Simulation summary

Within PBEsol, a (100)-oriented surface of FeCo4Ni8 intermetallic (C2/m) (t_film = 7.8 Å) is found to have a magnetization M of 1.16 Bohr magnetons per atom.
CaAg2GeF8(010) (Cmmm) (t_film = 3.8 Å) was studied in PBEsol, where its CBM depth below vacuum equals 4.19 eV.
A bismuth-on-tellurium substitution (Bi_{Te}) (next to 4 Zn) in MgCdZn2Te4 (magnesium cadmium zinc telluride) (P3m1) (substitution level 1/16) was studied in r2SCAN+D4 (remark: doubtful: the moment doesn't fit the electron count, so bands are partly filled on this k-mesh), where its total spin magnetic moment of the cell equals 0.778 μ_B and its maximum spin magnetic moment on a single atom equals 0.178 μ_B.
Within SG4, a (010)-oriented surface of CaLa2ZrO6 (calcium lanthanum zirconium oxide) (P21/c) (t_film = 12.0 Å) is found to have a valence band maximum below the vacuum level of 5.16 eV.
Within r2SCAN, rubidium calcium trichloride (P4/mbm) is found to have an enthalpy of formation of -2.56 eV atom⁻¹.
W2Ir3Co3 intermetallic (Amm2) was studied in r2SCAN+rVV10, where its D(E) averaged from about 0.4 eV below to about 0.4 eV above E_F equals 0.536 states/eV per atom, its spin polarisation in the vicinity of the Fermi level equals 7.97 % and its maximum spin magnetic moment on a single atom equals 1.308 μ_B.
Within PBEsol+D3(BJ), LaFCl2 (Cmcm) is found to have a calculated energy band gap of 4.11 eV.
Within r2SCAN+rVV10, LiC2HO2(010) (P-1) (t_film = 9.4 Å) (remark: doubtful: it includes the strain energy of another functional's geometry) is found to have a γ_surf of 0.42 J/m².
A (11-20)-oriented surface of ScPtNiGa intermetallic (P63mc) (t_film = 10.4 Å) was studied in r2SCAN, where its vacuum work function equals 4.28 eV.
KCrC4H4O10 (C2/m) was studied in r2SCAN+rVV10, where its calculated largest E_g near the Fermi energy equals 3.365 eV and its calculated ε(lowest unoccupied) − ε(highest occupied) equals 3.365 eV.
Within HSE06, Zr5Pb3As (zirconium lead arsenide) (P63/mcm) is found to have a D(E) averaged from about 0.4 eV below to about 0.4 eV above E_F of 0.396 states/eV per atom.
A (110)-oriented surface of Sc5Co intermetallic (C2/m) (t_film = 12.4 Å) was studied in HSEsol, where its calculated energy band gap equals 0.00 eV.